Simulation summary

the gas-phase dissociation TiO(OH)⁻ → Ti(OH) + O⁻ by ωB97M-V//ωB97X-D3(BJ) (remark: not checked against measurements; unsure, as CCSD(T) disagrees; a ground state's spin is unsure) → 0 K dissociation energy 6.39 eV
clean NiAl(110) surface, HfCl4 adsorbed on a full inhibitor layer of aniline (bound by aniline → C6H6N* + ½ H2; 4.3 per nm²), less one molecule per cell,, 10 Pa gas pressure, 0.92 nm² cell by transition-state theory on rev-vdW-DF2//r2SCAN+rVV10 (remark: not checked against measurements; with estimated vibrations) → log10 θ_mol,eq (fractional, non-reactive) at 250 °C -8.2
gas-phase EI fragmentation pathway AsF2 + e⁻ → AsF + F⁺ + 2e⁻ by ωB97M-V//ωB97X-D3(BJ) (remark: not checked against measurements) → thermochemical onset at 0 K 22.01 eV
HCl-adsorbed anatase TiO2(101) (7.8 HCl/nm², initially bare), A = 1.16 nm² per surface cell by r2SCAN+rVV10 → E_vac(modified) − E_vac(unmodified), each relative to the potential deep in the slab 0.90 eV
amorphous indium gallium zinc oxide with an atomic ratio of In:Ga:Zn = 2:1:2, O atom (neighbours Ga at 1.87 Å (which has 5 O), Zn at 1.97 Å (4 O), In at 2.23 Å (5 O), In at 2.31 Å (6 O); 2.96 Å from the defect) at an O vacancy (charge 0; the missing O was bonded to 2 In and 2 Zn; nearest metals Zn at 1.6 Å, Zn at 1.7 Å, In at 1.9 Å, In at 2.6 Å and Ga at 3.4 Å) by r2SCAN with half a core hole (remark: such values missed their lab check; a learned potential made the glass) → shift in the O K-edge absorption threshold with respect to the same atom without the defect -0.31 eV, O K-edge XAS centroid shift vs. the same atom in the defect-free structure 0.16 eV
Si–O scission (cluster: Si(CH3)3-OH, model for: low-k OSG, etchant: H3PO4, solvent: water), 3 extra explicit H2O, [etchant] = 1 M, direct route, no adduct by ωB97M-V/SMD//B3LYP-D4 (remark: this method missed its lab check) → free energy of the pre-reaction complex with respect to the isolated reactants at 25 °C 23.1 kJ/mol, free energy of the product complex with respect to the isolated reactants at 25 °C 3.4 kJ/mol
monoclinic HfO2, ruthenium-on-hafnium substitution (RuHf), charge -1, spin 1/2, about C1 symmetry, nucleus: O with 3 Hf at 2.12 to 2.24 Å and 1 Ru at 2.18 Å, 2.18 Å from the atom with the most spin by PBEsol on HSE06 geometries → isotropic hyperfine interaction with the oxygen-17 nucleus -9.77 MHz, ¹⁷O anisotropic hfi parameter (A∥ − a)/2 -4.04 MHz, nuclear quadrupole coupling constant of ¹⁷O -2.36 MHz, integrated spin magnetization in the atom's Voronoi volume 0.023 electrons
methylated a-SiO2 slab modeling SiOCH, bearing 2.8 Si-CH3 groups and 1.4 OH groups per nm², reaction O-H* + Ge2H6 → O-GeH3* + GeH4, slab cell with a surface area of 1.45 nm² by ωB97M-V//r2SCAN+rVV10 with a CCSD(T) cluster correction (remark: r2SCAN+rVV10 missed its lab check on barriers; one patch of a glass that a learned potential made; the slab may have a lower form) → transition-state energy relative to the separated reactants 1.89 eV